Calculated properties

## Hg2ZnTe3 (space group Imm2), (010) surface plane, 6.9 Å film
r2SCAN+rVV10 results
remark: doubtful: it includes the strain energy of another functional's geometry
surface energy σ: 0.3 J/m2

## ordered Zr0.5Ti0.5O2 (space group Pc), (010) surface plane, 5.0 Å film
LDA results
remark: doubtful: it includes the strain energy of another functional's geometry
surface energy σ: 1.2 J/m2

## α-vanadium pentoxide (space group Pmmn), (010) surface plane, 17.5 Å film
LDA results
surface energy σ: 0.9 J/m2

## Mg3Ru2 (space group P4_132), (001) surface plane, 5.2 Å film
GGA-PBEsol results
surface energy σ: 1.6 J/m2

## CdIn2 (space group C2/m), (001) surface plane, 22.8 Å film
GGA-PBEsol results
surface energy σ: 0.4 J/m2

## CaMgS2 (space group R-3m), (10-10) surface plane, 6.7 Å film
LDA results
surface energy σ: 1.3 J/m2

## GaN (gallium nitride), (10-10) surface plane, 11.0 Å film
revPBE+D3(BJ) results
remark: doubtful: it includes the strain energy of another functional's geometry
surface energy σ: 2.3 J/m2

## Ti2NbN3 (space group I4/mmm), (001) surface plane, 12.9 Å film
GGA-PBEsol results
remark: doubtful: it includes the strain energy of another functional's geometry
surface energy σ: 1.7 J/m2

## Al3Sn (space group I4/mmm), (100) surface plane, 6.4 Å film
PET-OMAD-S (machine-learned potential) results
surface energy σ: 0.7 J/m2

## Au (gold), (110) surface plane, 4.3 Å film
EAM (force field) results
surface energy σ: 1.0 J/m2
measured: Au (fcc, Fm-3m): mean surface energy 1.4 J/m²

## double perovskite Cs2AgInF6, (110) surface plane, 9.6 Å film
PET-MAD-S 1.6 (machine-learned potential) results
surface energy σ: 0.4 J/m2

## ordered AlP0.5As0.5 (space group R3m), (11-20) surface plane, 17.7 Å film
GGA-PBEsol results
surface energy σ: 0.9 J/m2